{"formula": "clean (0001) facet of α-phase Al2O3", "case": "ordered monolayer of the alcohol C10H5F17O (R-OH → RO* + H*, R = 1H,1H,2H,2H-perfluorodecyl, H* on a surface anion)", "xc": "rev-vdW-DF2", "remark": "not checked against measurements; a small difference, which magnifies errors; at one density or more, a surface atom has sunk, which raises the work function, and another form may be as low", "ΔE per added molecule (2.04 → 2.56 molecules/nm², ΔE < 0 favorable) [eV]": -1.0}
{"formula": "adsorbate-free Cu(111) surface", "case": "ordered monolayer of the carboxylic acid C13H10O2 (R-COOH → RCOO* + ½ H2, R = biphenyl-4-yl)", "xc": "BEEF-vdW on rev-vdW-DF2 geometries", "remark": "not checked against measurements; a small difference, which magnifies errors", "ΔE per added molecule (3.64 → 4.55 molecules/nm², ΔE < 0 favorable) [eV]": -1.4, "ΔE per added molecule (4.55 → 5.21 molecules/nm², ΔE < 0 favorable) [eV]": 3.1}